Calculated properties

- TiTaW2(110) surface (F-43m, No. 216), slab thickness = 4.5 Å: MACE-MPA-0 (machine-learned potential) surface energy 2.39 J/m²
- LaYBC2(100) surface (I4mm, No. 107), slab thickness = 7.5 Å: BEEF-vdW (remark: doubtful: it includes the strain energy of another functional's geometry) surface energy 1.36 J/m²
- TaCo8(110) surface (I4/mmm, No. 139), slab thickness = 10.6 Å: PET-OMat-S (machine-learned potential) surface energy 2.59 J/m²
- NbCo2Ni(0001) surface (R-3m, No. 166), slab thickness = 18.5 Å: r²SCAN surface energy 2.79 J/m²
- Sc8FeCu2 (C2/m), (110) surface, 8.9 Å film: MACE-MPA-0 (machine-learned potential) surface energy 1.28 J/m²
- Sc2InAlN4(110) surface (P4mm, No. 99), slab thickness = 11.1 Å: r²SCAN+D3(BJ) surface energy 1.30 J/m²
- NbGeAs (P4/nmm), (100) surface, 10.7 Å film: r²SCAN surface energy 1.61 J/m²
- trigonal BaSi2(10-11) surface, slab thickness = 11.6 Å: PET-MAD-S 1.6 (machine-learned potential) surface energy 0.49 J/m²